Computed values

[HSE06] a Si dangling bond (backed by three C) with added CH3 near the interface of SiO2 on the polar faces of 4H-SiC, 0.8 Å into the 4H-SiC from interface 1, the Si face, (0001), of 4H-SiC against SiO2 (remark: one site in one model; its depth differs with its charge): net spin moment (charge state 0) = 0.00 μB
[PBEsol] α-cristobalite SiO2(101) with a single-silanol density of 4.9 nm⁻², band of the Si-O stretch of OH bonded to Si (mixed with the bend of OH bonded to Si; motion of the slab's own bonds; 6 modes per cell) at the reacting site before the step Ru(chd)(CO)3 → Ru(chd)(CO)2* + CO (chd = 1,3-cyclohexadiene), cell area 1.6 nm² (remark: not checked against measurements): infrared intensity (per cell, field normal to the surface) = 380 km/mol
[r²SCAN+rVV10] silicon (111) with a full monolayer of OH, one on each top-layer atom, etch step (*Si)3Si(OH) + H2O(g) + H2O(g) → (*Si)2Si(OH)2 + *SiH + H2O(g) (H2O breaking the Si-Si back bond, with a second H2O as the proton's relay), 1.15 nm² surface cell: length of the new Si-O bond in the product = 1.67 Å, length of the new Si-H bond in the product = 1.50 Å
[ωB97M-V//ωB97X-D3(BJ)] product complex of the gas-phase reaction Mo((CH3)3CN)2(N(CH3)2)2 + SiH3OH → Mo((CH3)3CN)2(N(CH3)2)(OSiH3) + HN(CH3)2, singlet; second reactant: a molecular model of a lone silanol, in its smallest model; surface modeled: silica (remark: not checked against measurements): enthalpy at 298 K relative to the separated reactants = -85.8 kJ/mol
[r2SCAN] bixbyite Y2O3, Zr_Y-Al_Y, ground-state configuration in each charge state (remark: its two charges lie on unlike sites or axes; not checked against measurements): transition level above valence band (+1/0) = 4.24 eV, pressure coefficient of the transition level's height above the valence band (+1/0) = 12 meV/GPa, pressure coefficient of the transition level's depth below the conduction band (+1/0) = 15 meV/GPa
[ωB97X-D3(BJ)] gaseous ScCl2(OSiMe3)⁺, doublet, cation of: dichloro(trimethylsiloxo)scandium: Hirshfeld spin population on the trimethylsiloxo ligand = 0.99
[LDA] antipolar orthorhombic (Pbca) HfO2 with Gd on 12.5% of the cation sites and compensating vacancies on 3.12% of the O sites, clamped to the polar phase's (111) plane at +2% biaxial strain, in its own lowest orientation, one quasi-random Hf28Gd4O62 cell (remark: not checked against measurements): shortest edge of the pseudocubic cell = 5.054 Å, middle edge of the pseudocubic cell = 5.110 Å, longest edge of the pseudocubic cell = 5.217 Å
[TASK] O_i near the a-Al2O3/a-InGaZnO4 interface, host a-InGaZnO4, depth from interface 1: 4.4 Å, bonded neighbors: 2 O at q = +2, 2 Ga and 1 Zn at q = -2 (remark: one site in one model; a metastable level in HSE06; the glass itself may hold the carrier; includes a wider rearrangement of the stack; the defect moves or rebonds away from this site; not converged with the cell's size; the same calculation in HSE06 missed its lab check): transition level above valence band of amorphous InGaZnO4 (-1/-2) = 0.68 eV
[RPBE//r²SCAN+rVV10] bare monoclinic WO3(001), reaction NH3 → NH2* + H* (dissociative adsorption), 1.08 nm² cell (remark: not checked against measurements): adsorption energy before reaction (negative if bound) = -0.70 eV, reaction energy (from the separated reactants to the product) = 1.48 eV, reaction energy (from the separated reactants to the product, at the best site found) = 1.23 eV
[RPBE//r²SCAN+rVV10] clean GaSb(110), reaction Al(CH3)3(g) → Al(CH3)2* + CH3* (dissociative adsorption; Al(CH3)2 goes to the Sb atom and CH3 to the Ga atom) at two bonded surface atoms (bare Ga and bare Sb), 1.58 nm² cell (remark: not checked against measurements): adsorption energy before reaction (negative if bound) = 0.28 eV, reaction energy (from the separated reactants to the product) = 0.11 eV
[HSE06] monoclinic HfO2, V_O-N_O, first O site 3-coordinate by Hf, mean 2.08 Å, second O site 3-coordinate by Hf, mean 2.08 Å, spin-only moments 1 μB (charge +2) and 0 μB (charge +1), charge +1 in a higher-lying local minimum (remark: one charge is never the lowest (negative U); the host also self-traps holes; such energies were too low in their lab check): vertical emission energy if radiative (hole capture at charge +1) = 0.67 eV, vertical photoionization energy (hole release from charge +2) = 3.07 eV
[r²SCAN on r²SCAN+rVV10 geometries] a-TiSi2O6, one He atom (remark: not checked against measurements; a learned potential made the glass; in some cells counted from a lower form of the glass): solution energy at the lowest site (from the free gas, negative if bound, median over 5 cells) = 0.00 eV
[DD-PBE0 on HSE06 geometries] zinc-blende GaAs (F-43m), Si on Ga's site next to interstitial H, charge +1, spin 1/2, about C3v symmetry, nucleus: Ga with 4 As at 2.44 to 2.46 Å, 6.8 Å from the atom with the most spin, mean of 3 alike (remark: this charge is never the stable one): net spin on the atom (in its Voronoi cell) = 0.008 electrons
[G0W0@ωB97X-D3(BJ)//ωB97X-D3(BJ)] gaseous ZnI, name: zinc monoiodide (remark: not checked against measurements): binding energy of occupied level 1 (counted from the highest, with levels of like energy grouped) = 8.4 eV, binding energy of occupied level 2 (counted from the highest, with levels of like energy grouped) = 9.7 eV, binding energy of occupied level 3 (counted from the highest, with levels of like energy grouped) = 11.2 eV, binding energy of occupied level 4 (counted from the highest, with levels of like energy grouped) = 12.0 eV, binding energy of occupied level 5 (counted from the highest, with levels of like energy grouped) = 17.9 eV, binding energy of occupied level 6 (counted from the highest, with levels of like energy grouped) = 20.7 eV
[binary-encounter-Bethe (BEB) theory on Hartree-Fock orbitals with an ωB97M-V threshold] gaseous ZrCl3(OtBu), name: (tert-butoxo)trichlorozirconium (remark: not checked against measurements): total electron-impact ionization cross section at 12 eV = 0.223 Å², total electron-impact ionization cross section at 15 eV = 2.04 Å²
[PBEsol] Pd2Al3 (P-3m1), V_Al-N_i, Al(1a) vacancy (remark: not checked against measurements; a lower pair with a displaced host atom isn't counted; only metastable, as the same atoms are lower as a pair): formation energy relative to that of N's most stable site (extreme Pd-rich limit, where a native defect costs no energy) = 2.29 eV, formation energy relative to that of N's most stable site (extreme Al-rich limit, where a native defect costs no energy) = 3.46 eV, formation energy relative to that of N's most stable site (chemical potentials midway between their two extremes) = 2.71 eV
[PBEsol on HSE06 geometries] SiO2 on Si3N4, interstitial Si (charge -2; 5.8 Å into the amorphous Si3N4 from the interface; nearest its centre are Si at 0.0 Å, H at 1.4 Å and N at 1.7 Å) in a stack (remark: atoms' shifts narrowly missed their lab check; one small model of the interface; includes a wider rearrangement of the stack; a bond of the stack has broken): initial-state N 1s binding-energy shift caused by the defect (one atom 3.6 Å from the defect's centre, the lower in value of 2 sorts there) = -1.05 eV, initial-state N 1s binding-energy shift caused by the defect (one atom 3.6 Å from the defect's centre, the higher in value of 2 sorts there) = -0.72 eV
[r²SCAN ΔSCF on r²SCAN+rVV10 geometries] Ir(111) slab with a p(2×2) array of O adatoms in threefold fcc positions (¼ monolayer), C atom (in C9H15Pt; bonded to H, 2 C and Pt; one of 3 alike) of the adsorbed product of the step Pt(MeCp)Me3 → C9H15Pt* + H* (Pt(MeCp)Me3 dissociates at a C-H bond of the ring's methyl), at a coverage of 0.98/nm² (remark: not checked against measurements; the product may have lower forms): core-level C 1s binding-energy shift (relative to C bonded to H, 2 C and Pt in gaseous Pt(MeCp)Me3, C-C 1.43 Å, C-Pt 2.33 Å, after adding the adsorbate-free surface's work function) = 0.27 eV, initial-state part of the C 1s shift (relative to C bonded to H, 2 C and Pt in gaseous Pt(MeCp)Me3, C-C 1.43 Å, C-Pt 2.33 Å, after adding the adsorbate-free surface's work function) = 2.05 eV, final-state (screening) part of the C 1s shift (relative to C bonded to H, 2 C and Pt in gaseous Pt(MeCp)Me3, C-C 1.43 Å, C-Pt 2.33 Å, after adding the adsorbate-free surface's work function) = -1.78 eV
[r²SCAN molecular dynamics] bare In0.5Ga0.5As(110), recoil ejection of In from the surface, kick along the outward normal to the In atom, which has 3 In-As bonds to the surface and lies 0.71 Å below the highest atom, 1.46 nm² cell at 0 K (remark: not checked against measurements): threshold recoil energy = 5.84 eV, ratio of the threshold recoil energy to the frozen-atom removal energy = 1.10
[r2SCAN] ZrSi2 (Cmcm), one O atom captured by the Zr monovacancy, O in 2-fold Si coordination: shortest O-Si distance = 1.68 Å, distance of O from the nearest ideal Si site (an occupied one) = 1.59 Å, distance of O from the nearest vacated Zr site = 1.7 Å
[r2SCAN] zinc blende InP, P_In-P_In, charge 0, C1 symmetry, local vibrational mode: the 5th highest of 15 found about its light atoms (remark: further local modes may be missing; may lie within the host's longitudinal optical band): harmonic wavenumber = 357 cm-1
[HSE06 on r²SCAN geometries] amorphous Ga2O3, Ga atom (bonded to 5 O at 1.86 to 2.19 Å), non-defective cell, melt-quench realization 6 (remark: such values missed their lab check; a learned potential made the glass): quadrupole coupling C_Q of ⁷¹Ga = 9.4 MHz
[r2SCAN] Au (Fm-3m), interstitial F, most stable site, F next to 4 Au (remark: rough, from a coarse k-mesh): relaxation volume = 18.4 Å³
[r2SCAN] baddeleyite (ZrO2), point defect Zr_i, overall spin moment 1 μB when the defect charge is +1, 0 μB when it is 0 (remark: such energies were too low in their lab check): vertical photoionization energy (electron release from charge 0) = 1.03 eV
[ωB97M-V//ωB97X-D3(BJ)] the gas-phase protolysis SiCl(CH3)3 + CH3C(O)OH → Si(CH3)3(OC(CH3)(O)) + HCl (remark: this method missed its lab check on activation energies): activation enthalpy at 298 K (from separated reactants, singlet path) = 85.7 kJ/mol
[r²SCAN ΔSCF on HSE06 geometries] m-HfO2(001) on a-SiO2, O atom (bonded to 2 Hf at 1.90 to 1.99 Å with an angle of 116°; 3.6 Å from the defect's centre; 0.2 Å into the monoclinic HfO2 from the interface) at Y on Hf's site (charge -1; 0.9 Å into the monoclinic HfO2 from the interface) in a stack (remark: atoms' shifts narrowly missed their lab check; one small model of the interface): core-level O 1s binding-energy shift (relative to the mean line inside the monoclinic HfO2 without the defect) = -1.24 eV
[r2SCAN] non-crystalline Ga-Zn oxide of metal composition Ga:Zn = 1:5, Ga atom (bonded to 4 O at 1.82 to 1.92 Å), non-defective cell, melt-quench realization 5 (remark: such values missed their lab check; a learned potential made the glass): quadrupole coupling C_Q of ⁷¹Ga = -21.3 MHz, field-gradient asymmetry η = 0.86
[LAK on r²SCAN geometries] non-crystalline In-Ga oxide of metal composition In:Ga = 1:5, Ga atom (neighbours O at 1.85, 1.85 and 1.95 Å; H at 1.54 Å; nearest metal In at 2.95 Å; 1.54 Å from the defect) at an O vacancy holding one H (charge -1; as H on metal; the missing O was bonded to 1 In and 2 Ga; nearest metals In at 1.8 Å, Ga at 2.0 Å, Ga at 2.2 Å, Ga at 3.3 Å and Ga at 3.5 Å) (remark: such values missed their lab check; a learned potential made the glass; metals trap two of the electrons, and in HSE06 such forms are almost never as stable as charge +1): quadrupole coupling C_Q of ⁷¹Ga = -27.4 MHz, field-gradient asymmetry η = 0.61
[r2SCAN] Ag segregant at the coincidence interface between Ir(111) and β-Si3N4(0001), area per solute 1.60 nm², supercell with 25:3 surface cells, rotation angle 30°, in-plane strains in Si3N4 of 3.2% and 3.2% (remark: not checked against measurements; an idealized interface, with no sites tried inside the Si3N4): segregation energy from a substitutional site in bulk Ir (negative if bound) (most stable site) = -1.42 eV
[optB86b-vdW on r²SCAN geometries] RuAl (Pm-3m), point defect Rh_Ru (remark: not checked against measurements): solution energy (against bulk Rh and bulk Ru) = -1.02 eV
[harmonic transition-state theory on r²SCAN+rVV10//rev-vdW-DF2] the reaction Hf(Cp)* → Hf(cyclo[CCHCHCHCH])* + H* on Hf/N-terminated HfN(100) (remark: the same calculation in rev-vdW-DF2 missed its lab check on barriers): log10 of the forward rate constant in s⁻¹ (200 °C) = 1.8, log10 of the forward rate constant in s⁻¹ (300 °C) = 3.6, log10 of the forward rate constant in s⁻¹ (400 °C) = 4.9, log10 of the backward rate constant in s⁻¹ (300 °C, per site at unit coverages) = 0.0
[r²SCAN+rVV10] amorphous Al2O3 slab bearing 7.2 OH per square nanometer of surface, band of the O-H stretch of OH bonded to Al and Hf (one mode per cell) at the reacting site after the step O-H* + HfCl4 → O-HfCl3* + HCl, cell area 1.1 nm² (remark: not checked against measurements; one small patch, and a learned potential made the glass; other bonds also changed, which the equation doesn't show; the product may have lower forms): infrared intensity (per cell, field normal to the surface) = 31 km/mol